First-principles data

r2SCAN+U predicts that Cu$_{3}$F$_{6}$KO$_{8}$P$_{3}$ in C2/c has a net spin moment of 0.14 Bohr magnetons per atom.

r2SCAN gives Ti6Fe5Ru in Immm a net spin moment of 0.00 Bohr magnetons per atom.

r2SCAN predicts that BaF$_{8}$K$_{2}$Np in I-4m2 has a net spin moment of 0.25 Bohr magnetons per atom.

r2SCAN predicts that L10 NiPd in P4/mmm has a net spin moment of 0.60 Bohr magnetons per atom.

r2SCAN+rVV10 gives Cl$_{6}$IrK in C2/c a net spin moment of 0.00 Bohr magnetons per atom.

r2SCAN gives Co3RhSb4 in P2/m a net spin moment of 0.00 Bohr magnetons per atom.

r2SCAN+U+rVV10 gives CaCl$_{6}$MnRb in C2 a net spin moment of 0.44 Bohr magnetons per atom.

r2SCAN predicts that VMnNi6 in P4/mmm has a net spin moment of 0.65 Bohr magnetons per atom.

r2SCAN+rVV10 predicts that Ag$_{2}$Br$_{9}$CeRb$_{3}$ in C2/m has a net spin moment of 0.06 Bohr magnetons per atom.

r2SCAN+U+rVV10 gives Tl6Fe3Br14 in P1 a net spin moment of 0.17 Bohr magnetons per atom.

r2SCAN+U predicts that B$_{6}$Ba$_{2}$CoO$_{12}$ in R-3 has a net spin moment of 0.14 Bohr magnetons per atom.

r2SCAN gives CoPt2 in I4/mmm a net spin moment of 0.92 Bohr magnetons per atom.

r2SCAN gives FePa$_{2}$S$_{6}$ in P2$_{1}$/c a net spin moment of 0.00 Bohr magnetons per atom.

r2SCAN predicts that AuIr$_{4}$Y$_{5}$ in P4/mmm has a net spin moment of 0.00 Bohr magnetons per atom.

r2SCAN predicts that T′-phase lanthanum cuprate has a net spin moment of 0.00 Bohr magnetons per atom.

r2SCAN predicts that CaGe$_{2}$IrMn in I-4m2 has a net spin moment of 0.00 Bohr magnetons per atom.